First-principles data

| Compound | System | Method | Remark | ε(0/-2) − E_VBM, 4H-SiC [eV] |
|---|---|---|---|---|
| V_C near the 4H-SiC/SiO2 interface, SiO2 on both polar faces | SiO2 on silicon-face (0001) 4H-SiC, site in the SiC 1.3 Å away from interface 1, with 4 nearest-neighbour Si | HISS | one site in one model; includes a wider rearrangement of the stack; the same calculation in HSE06 missed its lab check | 3.26 |